At the DD-RSH-CAM with spin-orbit coupling level, K4CdO3 (potassium cadmium oxide) (#44) shows a theoretical energy by which the lowest direct gap exceeds the band gap with the DD-RSH-CAM functional of 0.11 eV.

At the DD-RSH-CAM with spin-orbit coupling level, YSiBO5 (#15) shows a theoretical energy by which the lowest direct gap exceeds the band gap with the DD-RSH-CAM functional of 0.14 eV.

At the DD-RSH-CAM with spin-orbit coupling level, magnesium selenide (#223) shows a theoretical energy by which the lowest direct gap exceeds the band gap with the DD-RSH-CAM functional of 0.00 eV.

At the DD-RSH-CAM with spin-orbit coupling level, α-PbO2-type germanium dioxide (#60) shows a theoretical energy by which the lowest direct gap exceeds the band gap with the DD-RSH-CAM functional of 0.00 eV.

According to DD-RSH-CAM with spin-orbit coupling, KBa4Bi3O (potassium barium bismuth oxide) (#140) has a theoretical energy by which the lowest direct gap exceeds the band gap with the DD-RSH-CAM functional of 0.10 eV.

According to DD-RSH-CAM with spin-orbit coupling, hexagonal rubidium hexafluorogermanate (#186) has a theoretical energy by which the lowest direct gap exceeds the band gap with the DD-RSH-CAM functional of 0.00 eV.

According to DD-RSH-CAM with spin-orbit coupling, Zn2Ti3O8 (zinc titanium oxide) (#186) has a theoretical energy by which the lowest direct gap exceeds the band gap with the DD-RSH-CAM functional of 0.10 eV.

According to DD-RSH-CAM with spin-orbit coupling, BeAlZrBO6 (#2) has a theoretical energy by which the lowest direct gap exceeds the band gap with the DD-RSH-CAM functional of 0.00 eV.